Computed values

Compound	System	Theory	Remark	Infrared band strength per cell for out-of-plane polarisation [km/mol]
α-cristobalite SiO2(101) with 4.9 single silanols per nm²	band of the rock of CH3 bonded to two Al (the lower in wavenumber of 2 such; one mode per cell) at the reacting site after the step O-SiMe3* + Al2Me6 → O-Al2Me5* + SiMe4 (earlier: SiMe3(NMe2) binds at O-H and loses NMe2 as HNMe2), 1.6 nm² cell	r²SCAN+rVV10	not checked against measurements; the product may have lower forms	9.1